Calculated properties

We ran DFT (r2SCAN) on the neutral V$_{\mathrm{Nb}}$ defect (17-fold site) in hexagonal Nb$_5$BGe$_3$ (No. 193) (36-atom cell) (remark: doubtful: a label or description may not fit the structure that was computed) and found that its mean radial displacement of the defect's first coordination shell (positive outward) is -0.269 angstrom.
When V substituting for Ti in Ba2TiFeO6 (Fm-3m) (1 in 4) is calculated with DFT (r2SCAN), the lattice constant a is 7.941 angstrom, the mean distance between the dopant and its 6 nearest neighbours is 1.899 angstrom and the per-atom volume change ΔV/V$_0$ is -0.047 %.
When the (100) orthorhombic lutetium palladium silicide LuPd$_2$Si surface (No. 62) (3.6 Å film) is calculated with DFT-PBEsol, the work function Φ is 4.18 eV.
When the (10-10) surface of β-Ge3N4 (P63/m) (13.9 Å film) is calculated with hybrid DFT (HSE06), the avg. NN distance r$_{NN}$ is 1.812 angstrom, the separation of the film's two opposite outermost atomic planes is 14.04 angstrom and the shortest interatomic contact is 1.733 angstrom.